Calculated properties

Ca₂ZnP₂ in P6₃/mmc
functional: r2SCAN
electron DOS effective mass: 1.4 m_e
CB effective density of states at 300 K: 4e+19 cm⁻³
gap to the next-higher conduction band: 0.01 eV
hole effective mass: 0.98 m_e
mdh*: 1.4 m_e
effective density of states in the valence band at 300 K: 4.4e+19 cm⁻³

Tl2Np2O7 in C2/m
functional: r2SCAN+U
modulus of the Np atomic spin moment with SO coupling: 0.81 μ_B

Ac₂AlRhO₆ in Fm-3m
functional: HSE06
calculated energy band gap: 3.1 eV

Ti6FeSi2 in P-62m
functional: r2SCAN
ρλ figure of merit along the worst transport axis: 25.4 ×10⁻¹⁶ Ω m²

Ca₃Ga₃TaSi₂O₁₄ in P321
functional: GW (G0W0 from r2SCAN)
calculated energy band gap: 6.8 eV

ZnFeSnO₄ in P4₁22
functional: HSE06
calculated Eg^dir: 1.13 eV
calculated band gap including spin-orbit coupling: 1.13 eV

Hf3Ni2PdAl3 in P-62m
functional: r2SCAN
reflection dip wavelength λ_dip: 740 nm
R_min at the reflectivity dip: 52 %

Hf₄TaRu₅ in P4/mmm
functional: r2SCAN
color coordinate L*: 76
a* (CIELAB colour): 1
colour coordinate b*: 0.00
CIE 1976 a,b chroma: 1